RhAl3 (P42/mnm, #136) / DFT-LDA / electronic DOS in a window of about ±0.4 eV centered on the Fermi energy: 0.225 states/eV per atom
eta2-AlCu / DFT-LDA / electronic DOS in a window of about ±0.4 eV centered on the Fermi energy: 0.211 states/eV per atom
MgScPd4Sn2 (R-3m, #166), neutral antisite magnesium on the scandium sublattice, supercell of 32 atoms / r2SCAN+SOC / electronic DOS in a window of about ±0.4 eV centered on the Fermi energy: 0.389 states/eV per atom
Mg3ScZn8 (P3m1), neutral Mg vacancy (next to 4 Mg and 12 Zn), 36-atom cell / HISS / electronic DOS in a window of about ±0.4 eV centered on the Fermi energy: 0.287 states/eV per atom
Ir2Si (Pnma, #62) / HSEsol / electronic DOS in a window of about ±0.4 eV centered on the Fermi energy: 0.339 states/eV per atom
Mg5Pt3 (P-1, #2) / WC / electronic DOS in a window of about ±0.4 eV centered on the Fermi energy: 0.345 states/eV per atom
Sr2PdNi3Sn4 (P-4m2, #115) / optB88-vdW / electronic DOS in a window of about ±0.4 eV centered on the Fermi energy: 0.623 states/eV per atom
Sr2Ag3GaAl4 (P-4m2, #115), neutral argon interstitial, supercell of 30 atoms / r²SCAN / electronic DOS in a window of about ±0.4 eV centered on the Fermi energy: 0.387 states/eV per atom
YAu8Al4 (P-1, #2), neutral antisite yttrium on the gold sublattice (next to 4 Al, 5 Au and 1 Y), supercell of 26 atoms / r2SCAN-L / electronic DOS in a window of about ±0.4 eV centered on the Fermi energy: 0.320 states/eV per atom
ScCo2NiC (P4/mmm), neutral Co-on-Ni antisite, 30-atom cell / DFT-LDA / electronic DOS in a window of about ±0.4 eV centered on the Fermi energy: 0.687 states/eV per atom
Pd3Te4 (C2/m, #12), neutral palladium vacancy (8-fold site), supercell of 28 atoms / r²SCAN / electronic DOS in a window of about ±0.4 eV centered on the Fermi energy: 0.515 states/eV per atom
V5RhSi2 (P-4m2, #115), neutral silicon vacancy, supercell of 32 atoms / HSE / electronic DOS in a window of about ±0.4 eV centered on the Fermi energy: 0.485 states/eV per atom
ordered Sn0.5Ge2.5C (Cm, #8) / HSE / electronic DOS in a window of about ±0.4 eV centered on the Fermi energy: 0.018 states/eV per atom
Y5Si3 (I4/mcm, #140) / r2SCAN+D3(BJ) / electronic DOS in a window of about ±0.4 eV centered on the Fermi energy: 0.984 states/eV per atom
Y4ScAs5 (I4/m, #87) / DFT-LDA / electronic DOS in a window of about ±0.4 eV centered on the Fermi energy: 0.131 states/eV per atom
Fe7Co (R-3m), neutral Fe vacancy (site 4 of 4), 32-atom cell / GGA-PBEsol / electronic DOS in a window of about ±0.4 eV centered on the Fermi energy: 0.943 states/eV per atom / spin polarization ratio near the Fermi energy: 13.69 % / net spin magnetization integrated over the cell: 68.68 μ_B / largest on-site spin moment: 2.546 μ_B